Formula	Symmetry	System	Theory	Remark	Result
fluorinated rutile GeO2(110), with 5.6 terminal F and 5.6 bridging F per nm²	-	band of the Ge-F stretch of F bonded to Ge (6 modes per cell), cell covering 1.1 square nanometres	DFT-PBEsol	not checked against measurements	IR band intensity per simulation cell (electric field along the surface normal) 170 km/mol
O vacancy decorated with 2 H near the interface of amorphous SiO₂ on amorphous InGaZnO₄ (model no. 2)	-	0.5 Å from interface 1 on the amorphous InGaZnO₄ side	DFT-HSE06	one site in one model; includes a wider rearrangement of the stack; a lower structure may be missing; the passivant doesn't stay bonded at the defect; a nearby site is lower; a lower state of another sort isn't counted; an unsure charge correction; not checked against measurements	E_b (positive = bound) vs. 2 isolated interstitial H atoms 5.0 Å into a-SiO₂, E_F at the VBM of a-InGaZnO₄ 1.16 eV
elementary step Ir(CH₂CHCH₂)(CO)₃* + O* → Ir(CH₂CCH₂)(CO)₃* + OH* on Ir(111)	-	-	RPBE//rev-vdW-DF2	a bond is so stretched that an adsorbate may be little more than its pieces; a ligand is bound by another atom than usual; the barrier may be far too high, as the path may not begin at the reactant's lowest pose	E_act vs. separately adsorbed reactants 1.70 eV
Nb(110) with a terrace F coverage of 7.3 nm⁻²	-	etch step *NbO + *F → NbOF(g) (the Nb is an adatom, and takes F from the terrace), simulation cell with a 1.23 nm² cross-section parallel to the surface	rev-vdW-DF2//r²SCAN+rVV10	not checked against measurements	reverse barrier height referenced to the adsorbed products 0.36 eV
amorphous CaMgSi2O6	-	reaction Si-O + H2O → Si-OH + H-O of one molecule with one Si-O bond, at one 1.59 Å bond picked as typical, with the attacked Si bonded to 4 O, and the leaving O to 1 Si and 2 Ca at angles of 129° and 130° to the bond	PBE0-D3(BJ) on r²SCAN+rVV10 geometries	the same calculation in r2SCAN+rVV10 missed its lab check on reaction energies; a learned potential made the glass; other bonds change too; the search is unsure in glasses with a metal; the attacked bond doesn't fully break	ΔE_r with respect to the isolated gas molecule and the empty glass host (exothermic if < 0) 0.35 eV
slab model of the orthorhombic Pbcn ZrO₂ (110) surface (free-standing, 4 cation layers)	-	pristine surface, indexed using lattice parameters 5.0, 5.6 and 5.2 Å	one-shot HSE06 on r²SCAN+rVV10 orbitals and geometries	not checked against measurements	energy of the uncleaved crystal above the bulk monoclinic phase (space group P21/c) 108.6 meV per cation
SiH₂Cl₂ on bare, buckled-dimer Si₀.₅Ge₀.₅(100) with p(2×2) periodicity	-	coverage 0.82 per nm², reacted: split into SiH2Cl (on Ge) and Cl (on Si), 1 Si-Cl bond opened	rev-vdW-DF2//r²SCAN+rVV10	the same calculation in r2SCAN+rVV10 missed its lab check; one random arrangement of the alloy; other products may be lower	energy of reactive adsorption from the gas phase, negative for exothermic adsorption -1.75 eV
5-atom Cu cluster on bare bixbyite In2O3(111)	-	not reacted with the substrate	DFT-PBEsol	the same calculation in r2SCAN+rVV10 missed its lab check	energy of the heaped or upright form less the flat-lying form -0.13 eV
reactant complex of the gas-phase reaction Al(CH3CH(CH3)O)(CH3)2 + cyclo[OSiH2OSiH2] → Al(OSiH2OSiH2OCH(CH3)2)(CH3)2	-	singlet; second reactant: a molecular model of a siloxane ring of two Si; surface modeled: silica	PBE0-D3(BJ)//ωB97X-D3(BJ)	not checked against measurements	H_rel (298 K, separated reactants as zero) -95.4 kJ/mol
reaction SnH(NH₂)₂(g) + e⁻ → Sn(NH₂)₂(g) + H⁻(g)	-	-	B2GP-PLYP-D3(BJ)//ωB97X-D3(BJ)	not checked against measurements	thermodynamic threshold (T = 0 K) 0.40 eV
diamond cubic silicon	No. 227	H in an interstitial position paired with a monovacancy, net charge -1, S = 1 spin state, roughly trigonal (C_3v)	DD-PBE0 on HSE06 geometries	such values missed their lab check; the ground state is unsure; not corrected for spin contamination	D_SS 663 MHz; magnitude of the zero-field splitting parameter E (spin-spin contribution only) 0.00 MHz
elementary step CH₃N(CH₂)CH₃* + O* → CH₃N(CH)CH₃* + OH* on W(110)	-	-	harmonic transition-state theory on rev-vdW-DF2	this method missed its lab check on barriers	log10 k_fwd (s⁻¹ per site, unit coverages) at 200 °C -0.2; log10 k_fwd (s⁻¹ per site, unit coverages) at 300 °C 2.1; log10 k_fwd (s⁻¹ per site, unit coverages) at 400 °C 3.8; log10 of the reverse reaction rate per site in s⁻¹ at unit coverages and 300 °C 8.8
gas-phase reaction W(OH)6 → W(OH)5 + OH	-	-	a collision-limit estimate on r²SCAN-D4//PBE0-D3(BJ)	not checked against measurements	log10(k∞,max/s⁻¹) at 200 °C -19.0; log10(k∞,max/s⁻¹) at 300 °C -12.4; log10(k∞,max/s⁻¹) at 400 °C -7.9
P21/c-phase Hf₀.₅Zr₀.₅O₂ with 3.12% of cation sites Gd, 3.12% of cation sites Sc and 1.56% of O sites vacant to compensate charge	-	zero stress, one Hf₁₅Zr₁₅GdScO₆₃ special quasirandom structure (SQS)	DFT-PBEsol	not checked against measurements	energy difference from the polar Pca2_1 phase, E − E(Pca2_1) -50.5 meV per formula unit
monoclinic arsenic triselenide	-	Ru in an interstitial position	DFT-HSE06	a lower state may be missing; less sure for a partly filled d or f shell; a charge may not be stable; this method missed its lab check	(+2/+1) level relative to the valence band maximum 0.95 eV; (+2/+1) level's depth below the conduction band minimum 1.10 eV; (+1/0) level relative to the valence band maximum 1.06 eV; donor ionization energy (+1/0) 1.00 eV
gaseous In(MeCp)Me	-	name: methyl(methylcyclopentadienyl)indium	ωB97M-V//ωB97X-D3(BJ)	-	proportion of In 5s character in the extra electron's orbital at the rearranged anion geometry 34 %; proportion of C 2p character in the extra electron's orbital at the rearranged anion geometry 31 %; proportion of In 5p character in the extra electron's orbital at the rearranged anion geometry 23 %; proportion of C 2s character in the extra electron's orbital at the rearranged anion geometry 5 %; root-mean-square radius of the orbital occupied by the excess electron in the rearranged anion 2.2 Å